Simulation summary

## O-deficient site (V_O) with 2 H added, close to the a-Al₂O₃/a-InGa₃Zn₂O₈ interface, 0.3 Å into the a-InGa₃Zn₂O₈ from interface 1
r2SCAN results
remark: one site in one model; one charge is only metastable; the same calculation in HSE06 missed its lab check
transition level above valence band of amorphous InGa3Zn2O8 (+2/+1): 4.08 eV

## an O vacancy with 2 N in place of 2 O beside it near the interface of amorphous HfO2 on amorphous InGa3Zn2O8, 0.2 Å into the amorphous HfO2 from interface 1
HSE06 results
remark: one site in one model; includes a wider rearrangement of the stack; the defect moves or rebonds away from this site; a nearby site is lower; a lower state of another sort isn't counted; this method missed its lab check
transition level above valence band of amorphous InGa3Zn2O8 (+4/+3): 1.16 eV